Calculated properties

Crystal, Space group, System, Theory, Remark, Result
3-atom Re cluster on bare β-Mo2N(001), -, adsorbed without reacting with the surface, r²SCAN+rVV10, "this method missed its lab check; rests on an intact structure that is metastable against reacting with the surface; the slab's magnetism may be an artefact; the heaped form may be barely stable, or a saddle", "total energy difference, heaped or upright configuration minus flat-lying configuration 1.49 eV"
interstitial H near the a-Y2O3/a-SiO2 interface, -, "interface 2, 5.6 Å into a-Y2O3, charge +1: bonded to 1 O + 1 Y, charge -2: bonded to 4 Y", HISS, "one site in one model; a metastable level in HSE06; the H stays a proton, with its electrons on the stack's own atoms; its depth differs with its charge; the same calculation in HSE06 missed its lab check", (0/-1) charge transition level above the VBM of amorphous Y2O3 2.28 eV
baddeleyite-type HfO2, -, "scandium substituting for hafnium next to a lithium interstitial defect, charge +1, spin 1/2, about C1 symmetry, nucleus: Li with 5 O at 1.83 to 2.14 Å, 1 Sc at 2.43 Å and 2 Hf at 2.66 to 2.81 Å, part of the defect, 2.14 Å from the atom with the most spin", r²SCAN on HSE06 geometries, -, isotropic HFCC of ⁷Li -3.19 MHz; ⁷Li dipolar hyperfine coupling T (A∥ = a_iso + 2T) 1.69 MHz; quadrupole coupling constant χ(⁷Li) 0.20 MHz; Voronoi atomic spin population ρ -0.004 electrons
amorphous InGaZnO_x (In/Ga/Zn molar ratio 2/1/3), -, "O atom (bonded to 2 Ga and 1 Zn; 2.94 Å from the defect) at interstitial H (charge -1; as H on metal; nearest metals Zn at 1.7 Å, Ga at 1.8 Å, In at 2.6 Å, Ga at 3.0 Å and Zn at 3.0 Å)", DFT (r2SCAN), "not checked against measurements; a learned potential made the glass; usually not the lowest form at this charge; without the cell's charged background, about 0.2 eV higher per unit of positive charge; with the core hole its sign may differ", initial-state chemical shift of the O 1s binding energy from its mean in the defect-free film 0.32 eV; initial-state O 1s core-level shift (CLS) from the same atom's binding energy in the pristine structure -0.02 eV
diamond cubic Si, "Fd-3m, cubic", "substitutional gallium atom next to a chromium interstitial defect, charge +1, spin 2, about Cs symmetry, nucleus: Si with 3 Si at 2.34 to 2.39 Å, 1 Ga at 2.45 Å and 1 Cr at 2.76 Å, 2.76 Å from the atom with the most spin", hybrid DFT (HSE06), the isotropic part lacks core polarization, isotropic hyperfine interaction with the ²⁹Si nucleus -3.94 MHz; ²⁹Si dipolar hyperfine coupling T (A∥ = a_iso + 2T) -2.07 MHz
CH3CH* → CH3C* + H* step on Al-terminated D0₂₃-ZrAl3(110), -, -, r²SCAN+rVV10//rev-vdW-DF2, the same calculation in rev-vdW-DF2 missed its lab check, forward activation barrier from the adsorbed reactant 1.23 eV
"aqueous oxidation of the Si-H bond of Si(OH)-H on an edge of a ten-atom cage cut from silicon and capped with H, as on a (100) face (a cluster model of silicon) by peracetic acid with HF", -, "1 mol dm⁻³ preassociated etchant, 3 further water molecules treated explicitly, oxidation in more than one elementary step", ωB97M-V/SMD//B3LYP-D4, this method missed its lab check, ΔG‡ component at 25 °C from the electronic energy in vacuum 49.4 kJ/mol; implicit solvation contribution to the free energy barrier at 25 °C -11.9 kJ/mol; ΔZPE‡ at 25 °C 2.1 kJ/mol; ΔH_therm contribution to ΔG‡(25 °C) -1.1 kJ/mol; entropy term (-TΔS) of the free energy barrier at 25 °C 61.7 kJ/mol
Al3 Ru2, "I4/mmm, tetragonal", "chromium diffusion via vacancies, substitutional on the Al site, paired with V_Al", PBEsol on r²SCAN geometries, -, Cr magnetic moment at the saddle point 0.95 Bohr magnetons
bare Ta(110), -, "Si atom (in SiH3; bonded to 3 H, and to 3 Ta of the surface; one of 2 alike) of the adsorbed product of the step Si2H6 → SiH3* + SiH3*, coverage 0.81 per nm²", r²SCAN ΔSCF on r²SCAN+rVV10 geometries, not checked against measurements; the product may have lower forms, "Si 2p3/2 CLS (reference: Si bonded to 3 H and Si in Si2H6 gas, adsorbate-free surface WF added) -2.27 eV; ΔBE_initial(Si 2p3/2) vs Si bonded to 3 H and Si in gas-phase Si2H6 (adsorbate-free surface WF added) 0.91 eV; screening contribution to the Si 2p3/2 binding energy shift with respect to Si bound to 3 H and Si in gaseous Si2H6 (adsorbate-free surface work function added) -3.18 eV"
"dried amorphous SiO2, with strained, exposed Si and 1.4 free OH per nm²", -, "C atom (bonded to 3 H and C; 3.6 Å above the adsorbate-free surface's top heavy atom) of intact adsorbed AlEt3, coverage 0.69 per nm²", PBEsol ΔSCF on r²SCAN+rVV10 geometries, "its lab check passed, but had no case like this; one small patch, and a learned potential made the glass; the surface is metastable, as it has a lower form; at best metastable, as a reacted form is lower", BE(C 1s) relative to E_vac of the surface prior to adsorption (single-line experimental calibration) 289.53 eV
gas-phase dissociative ionization e⁻ + CoCp(PH3) → Co(PH3) + Cp⁺ + 2 e⁻, -, -, CCSD(T)//ωB97X-D3(BJ), not checked against measurements; some of this molecule's thresholds have a large triples correction; a ground state's spin is unsure, thermochemical threshold Eth(0 K) 12.83 eV
(001)Si/SiO2 structure at 1.5% equibiaxial compressive strain, -, O atom (bonded to 2 Si at 1.61 to 1.67 Å with an angle of 135°; 3.3 Å from the defect's centre; 0.8 Å into the amorphous SiO2 from the interface) at a Si dangling bond (backed by three Si) (charge -1; 0.5 Å into the Si from the interface) in a stack, r²SCAN ΔSCF on HSE06 geometries, atoms' shifts narrowly missed their lab check; one small model of the interface, O 1s XPS peak shift toward higher binding energy from the average position inside the amorphous SiO2 before the defect is introduced -1.71 eV